Calculations on NiPdSi4 (space group #123) with RPA@r²SCAN (remark: doubtful: the cell and its end members may not have kept one structure) yield an energy relative to the composition-weighted average of NiSi2 and PdSi2 in their Fm-3m forms of 7.004 meV atom⁻¹.